When Bi2As4SeTe8 (Cm) (on the lattice of Bi2Sb4SeTe8) is calculated with PBE+D3(BJ) (remark: doubtful: the gap is so narrow that the bands may be inverted), the CBM effective mass is 0.11 m_0.
In experiments on TiO2 (anatase, I41/amd) at ambient pressure, the electron mass is 1 m_e (smallest effective mass, slightly oxygen-deficient). We ran mBJ on rutile titania (at 4.5 GPa) (remark: doubtful) and found that its CBM effective mass is 0.82 m_0.
When In2AlGaO6 (R3) (+2.25% shear strain between [1-100] and [0001]) is calculated with GLLB-SC, the CBM effective mass is 0.29 m_0.
When silver nitrite (Imm2, No. 44) is calculated with rev-vdW-DF2, the CBM effective mass is 1.59 m_0.
We ran DFT (LDA) on a 2D sheet of ordered In0.75Ga0.25Te (+4.5% biaxial strain in its plane) and found that its CBM effective mass is 0.13 m_0.
We ran vdW-DF-cx on CuAlAsCl (R3m) (+1.2% biaxial strain in the (0001) plane) and found that its CBM effective mass is 0.19 m_0.
We ran DFT-PBE on ordered Na0.5Li0.5Ta0.5Nb0.5O3 (R3, No. 146) and found that its CBM effective mass is 1.16 m_0.
We ran DFT-PBE on Cd2MnZnTe4 (Cm, No. 8) and found that its CBM effective mass is 0.06 m_0.
When PbCl2-type strontium fluoride is calculated with DFT-PBEsol, the CBM effective mass is 0.48 m_0.
We ran DFT-PBE on ordered SnHf0.5Ti0.5O3 (Pmm2, No. 25) (remark: doubtful: the result may have an error that comes from the set-up or the analysis) and found that its CBM effective mass is 0.54 m_0.
When a 2D sheet of AlIn4GaTe3Se3 is calculated with DFT-PBEsol, the CBM effective mass is 0.15 m_0.
When Ga5InN6 (P3m1, No. 156) (+0.5% biaxial strain in the (0001) plane) is calculated with DFT-r2SCAN, the CBM effective mass is 0.16 m_0.
We ran DFT (LDA) on In3P2As (Cm, No. 8) (remark: doubtful: the gap is so narrow that the bands may be inverted) and found that its CBM effective mass is 0.02 m_0.
When Li2TaVO6 (R-3, No. 148) is calculated with revTPSS, the CBM effective mass is 0.63 m_0.
When YGaN2 (P3m1, No. 156) is calculated with DFT-PBEsol, the CBM effective mass is 0.14 m_0.
We ran rev-vdW-DF2 on ordered Hg0.5Zn0.5S (P3m1, No. 156) (remark: doubtful: the gap is so narrow that the bands may be inverted) and found that its CBM effective mass is 0.05 m_0.
We ran DFT-PBEsol on YScTa2O8 (P2) (+0.8% biaxial strain in the (001) plane) (remark: doubtful) and found that its CBM effective mass is 1.87 m_0.
We ran DFT-PBEsol on BaTiO2S (Pm) (-0.8% uniaxial strain along [010]) (remark: doubtful) and found that its CBM effective mass is 1.01 m_0.
When a 2D sheet of WSSe (+2% uniaxial strain along a shortest lattice vector) is calculated with GLLB-SC, the CBM effective mass is 0.29 m_0.
We ran RPBE on ordered Cd0.25Zn0.75O (Cm, No. 8) (+2% uniaxial strain along [100]) and found that its CBM effective mass is 0.09 m_0.
When ZnSiO3 (R32) is calculated with DFT-PBE, the CBM effective mass is 0.32 m_0.
We ran DFT (LDA) on ordered MoSe1.5Te0.5 (P3m1, No. 156) (+1.5% biaxial strain in the (0001) plane) (remark: doubtful) and found that its CBM effective mass is 0.67 m_0.
We ran DFT (LDA) on CdTiO2Cl2 (Pmm2, No. 25) (remark: doubtful) and found that its CBM effective mass is 0.97 m_0.
When LaBi2FeO6 (R3, No. 146) is calculated with DFT-PBE (remark: doubtful), the CBM effective mass is 4.38 m_0.